Computed values

optB88-vdW//rev-vdW-DF2 gives *PF2 → *PF + *F on the Al/Co-terminated CoAl(110) facet (remark: not checked against measurements) a reaction energy at infinite separation of the adsorbed species of -0.01 eV. rev-vdW-DF2 gives H2(ads) → 2 H(ads) on Ir(111) with 15.5 preadsorbed Zn atoms per nm² (supercell area of 1.03 nm²) (remark: not checked against measurements) a reaction energy at infinite separation of the adsorbed species of 0.85 eV.